Calculated properties

orthorhombic Hf₂La₂O₇ (Cmc2₁, no. 36) by DFT (r2SCAN) => electron effective mass along [100] 0.75 mₑ, effective electron mass in the c direction 6.5 mₑ, electron effective mass me* along the b direction 8.3 mₑ
orthorhombic Al₂Ni₂La (Fddd, no. 70) by DFT (r2SCAN) => average QTAIM atomic volume of La 22.0 Å3, average QTAIM atomic volume of Ni 22.3 Å3, average QTAIM atomic volume of Al 11.7 Å3